HSE06 on r2SCAN+rVV10 geometries gives Pca2₁ HfO₂ with 12.5% Y on cation sites, compensated by vacancies on 3.12% of O sites ((001) epitaxial film, biaxial strain of +2%, alloy modelled by one Hf₂₈Y₄O₆₂ SQS, spatially uniform switching where the spacer layers turn polar and the polar layers turn into spacers) (remark: not checked against measurements) a ferroelectric switching barrier of 40.8 meV per formula unit. GGA-PBEsol predicts that Y/W co-substituted Pca2₁ Hf₀.₅Zr₀.₅O₂ (Y on 6.25% of cation sites, W on 3.12% of cation sites) (stress-free boundary conditions, one quasirandom Zr₁₅Hf₁₄Y₂WO₆₄ simulation cell, whole-cell polarization switching that swaps polar and spacer layers) (remark: not checked against measurements) has a ferroelectric switching barrier of 44.6 meV per formula unit, a total energy change on polarization reversal with the dopant configuration frozen of 0.3 meV per formula unit and a Ps = ΔP/2 along the c axis of 53.4 μC cm⁻². r2SCAN+rVV10 predicts that polar orthorhombic (Pca21) HfO2 with Mg on 6.25% of the cation sites and Ta on 12.5% of the cation sites (stress-free, one quasi-random Hf26Ta4Mg2O64 cell, uniform polarization reversal with oxygen crossing the cation planes, through Pbcm) (remark: not checked against measurements) has a ferroelectric switching barrier of 168.1 meV per formula unit, a total energy change on polarization reversal with the dopant configuration frozen of 4.1 meV per formula unit and a Ps = ΔP/2 along the c axis of 70.0 μC cm⁻². r2SCAN meta-GGA gives In-substituted wurtzite GaN (8.33% cation-site substitution) ((0001) layer under equibiaxial strain of +1%, one Ga₄₄In₄N₄₈ special quasi-random cell, domain-wall-free polarity inversion through the h-BN-like layered structure) (remark: not checked against measurements) a ferroelectric switching barrier of 513.2 meV per formula unit, a total energy change on polarization reversal with the dopant configuration frozen of 0.0 meV per formula unit and a Ps = ΔP/2 along the c axis of 127.0 μC cm⁻². HSE06 on r2SCAN+rVV10 geometries gives Al₀.₇₅Sc₀.₂₅N (wurtzite), Si content 6.25% of cation sites, compensating cation vacancies 2.08% of cation sites ((0001) film, εxx = εyy = +2%, single SQS cell (Al₃₂Sc₁₂Si₃N₄₈), lowest unconstrained switching pathway found, 48 f.u. switched) (remark: not checked against measurements) a ferroelectric switching barrier of 55.2 meV per formula unit. DFT-LDA predicts that titanium-doped Hf₀.₅Zr₀.₅O₂ in the polar Pca2_1 phase, Ti on 12.5% of cation sites ((111)-oriented film at +2% epitaxial strain, biaxial, one Hf₁₄Zr₁₄Ti₄O₆₄ special quasirandom structure, uniform switching through the t-phase) (remark: not checked against measurements) has a ferroelectric switching barrier of 40.1 meV per formula unit, a total energy change on polarization reversal with the dopant configuration frozen of 4.6 meV per formula unit and a Ps = ΔP/2 along the c axis of 50.1 μC cm⁻². HSE06 on r2SCAN+rVV10 geometries gives polar orthorhombic ZrO₂ (Pca2₁) with N on 3.12% of anion sites, charge-compensated by vacancies on 1.56% of O sites (biaxially strained (+2%) (001) film, Zr₃₂O₆₁N₂ cell, single-domain reversal with O anions crossing the cation planes, through the Pbcm structure) (remark: not checked against measurements) a ferroelectric switching barrier of 191.4 meV per formula unit. GGA-PBEsol predicts that polar orthorhombic (Pca21) Hf0.5Zr0.5O2 with Ag on 6.25% of the cation sites and compensating vacancies on 4.69% of the O sites (stress-free, one quasi-random Hf15Zr15Ag2O61 cell, uniform polarization reversal through the tetragonal structure) (remark: not checked against measurements; the tetragonal structure is distorted) has a ferroelectric switching barrier of 18.3 meV per formula unit, a total energy change on polarization reversal with the dopant configuration frozen of 13.3 meV per formula unit and a Ps = ΔP/2 along the c axis of 37.9 μC cm⁻². GGA-PBEsol gives wurtzite ZnO with Li on 16.7% of the cation sites and In on 16.7% of the cation sites (stress-free, one quasi-random Zn32Li8In8O48 cell, uniform polarization reversal through the layered hexagonal structure) (remark: not checked against measurements) a ferroelectric switching barrier of 56.4 meV per formula unit, a total energy change on polarization reversal with the dopant configuration frozen of -0.4 meV per formula unit and a Ps = ΔP/2 along the c axis of 77.9 μC cm⁻². r2SCAN+rVV10 gives Hf₀.₅Zr₀.₅O₂ (orthorhombic, Pca21, polar) with 1.56% of the anions replaced by S (0 GPa, one Hf₁₆Zr₁₆O₆₃S quasirandom supercell, spatially uniform +P to −P switching, cross-plane oxygen motion through Pbcm) (remark: not checked against measurements) a ferroelectric switching barrier of 131.6 meV per formula unit, a total energy change on polarization reversal with the dopant configuration frozen of 0.9 meV per formula unit and a Ps = ΔP/2 along the c axis of 64.2 μC cm⁻². DFT-LDA gives wurtzite GaN with 37.5% Zn and 12.5% Mo on the cation sublattice (zero pressure, single Ga₂₄Zn₁₈Mo₆N₄₈ SQS realization, lowest switching path found with all atoms free to move independently, 48 f.u.) (remark: not checked against measurements; a structure has almost no gap, so the k-mesh may be too coarse; sensitive to the k-mesh or electronic state) a ferroelectric switching barrier of 81.3 meV per formula unit. DFT-LDA predicts that polar orthorhombic (Pca21) ZrO2 with Mg on 3.12% of the cation sites and Nb on 6.25% of the cation sites (stress-free, one quasi-random Zr29Nb2MgO64 cell, uniform polarization reversal through the tetragonal structure) (remark: not checked against measurements) has a ferroelectric switching barrier of 35.3 meV per formula unit, a total energy change on polarization reversal with the dopant configuration frozen of -0.3 meV per formula unit and a Ps = ΔP/2 along the c axis of 56.6 μC cm⁻².